Calculated properties

Formula	Space group	Functional	Result
trigonal SrAl$_2$ZrO$_6$	P-3m1, no. 164	MACE-MPA-0 (machine-learned potential)	elastic stiffness c44 94.83 GPa
rhombohedral ScNbCo$_2$Bi$_2$	R3m, no. 160	PET-OMat-S (machine-learned potential)	elastic stiffness c44 72.19 GPa; ν$_H$ 0.258; polycrystalline longitudinal elastic wave velocity v$_l$ 4.487 km s⁻¹; shear sound speed (polycrystalline) 2.562 km s⁻¹; elastic-constant Debye temperature T$_D$ 315.5 K
cubic MgLu$_2$Ga	Fm-3m, no. 225	DFT-PBEsol	elastic stiffness c44 64.13 GPa; ν$_H$ 0.267
hexagonal Co$_4$AlGe	P-6m2, no. 187	SevenNet-l3i5 (machine-learned potential)	elastic stiffness c44 35.31 GPa; ν$_H$ 0.358; polycrystalline longitudinal elastic wave velocity v$_l$ 5.867 km s⁻¹; shear sound speed (polycrystalline) 2.761 km s⁻¹; elastic-constant Debye temperature T$_D$ 409.1 K
tetragonal ZrTiNbN$_3$	I4mm, no. 107	PET-OMat-S (machine-learned potential)	elastic stiffness c44 68.35 GPa
rhombohedral B$_2$NP	R3m, no. 160	DFT-PBEsol	elastic stiffness c44 177.7 GPa
trigonal TaTi₂MoCN₃	P3m1	SevenNet-l3i5 (machine-learned potential)	elastic stiffness c44 57.58 GPa
cubic TiLi$_2$Al	Fm-3m, no. 225	DFT-PBE	elastic stiffness c44 72.46 GPa; ν$_H$ 0.190; polycrystalline longitudinal elastic wave velocity v$_l$ 6.949 km s⁻¹; shear sound speed (polycrystalline) 4.299 km s⁻¹; elastic-constant Debye temperature T$_D$ 573.9 K